DFT results

KI(110) (space group Pm-3m), slab thickness = 12.3 Å
functional: PBE+SOC
valence band maximum below the vacuum level: 4.59 eV
measured: KI (Fm-3m): ionisation energy = 7.3 eV (photoemission threshold)

SnPt2S2Te3Se, nanosheet
functional: LAK
remark: doubtful
valence band maximum below the vacuum level: 5.55 eV

Cs2YAgF6 (space group Fm-3m), (110) surface, 10.0 Å film
functional: r2SCAN+D3(BJ)
valence band maximum below the vacuum level: 6.01 eV

wurtzite ZnTe(10-10) (space group P6_3mc), slab thickness = 15.1 Å
functional: GGA-PBE
valence band maximum below the vacuum level: 5.19 eV
measured: ZnTe (cubic): ionisation energy = 5.76 eV (298 K, photoelectric threshold)

Cd2HgS2Te(11-20) (space group P3m1), slab thickness = 8.6 Å
functional: r²SCAN
valence band maximum below the vacuum level: 5.80 eV

CsSbO2 (space group C2/c), (001) surface, 9.4 Å film
functional: BLYP+D3
valence band maximum below the vacuum level: 3.75 eV

B2NP(11-20) (space group P3m1), slab thickness = 7.2 Å
functional: GGA-PBE
valence band maximum below the vacuum level: 4.88 eV

c-BP(110), slab thickness = 6.4 Å
functional: r2SCAN+rVV10
valence band maximum below the vacuum level: 5.99 eV

ScTaO4(100) (space group I-4m2), slab thickness = 3.9 Å
functional: HSE
valence band maximum below the vacuum level: 8.40 eV

ordered Ge0.5Si0.5O2(010) (space group Pc), slab thickness = 5.1 Å
functional: PBE0@PBE
valence band maximum below the vacuum level: 10.05 eV

ordered Mg0.5Zn0.5O(100) (space group Pmmn), slab thickness = 7.6 Å
functional: revTPSS
valence band maximum below the vacuum level: 4.79 eV

AgBiS (space group Pnma), (010) surface, 4.4 Å film
functional: GGA-PBEsol
valence band maximum below the vacuum level: 5.10 eV

GeSb2Se2Te2 (space group R3m), nanosheet, 2-layer-thick film
functional: HSE
remark: doubtful
valence band maximum below the vacuum level: 5.90 eV

wurtzite Si0.5Ge0.5(11-20) (space group P6_3mc), H-capped slab of thickness 5.8 Å
functional: r²SCAN
valence band maximum below the vacuum level: 5.27 eV

ScGaAlN3 (space group Imm2), (010) surface, 8.7 Å film
functional: GGA-PBEsol
valence band maximum below the vacuum level: 4.55 eV

InAs, (110) thin film, around 9 angstroms thick, outermost arsenic swapped out for nitrogen
functional: RPBE+D3(BJ)
valence band maximum below the vacuum level: 4.72 eV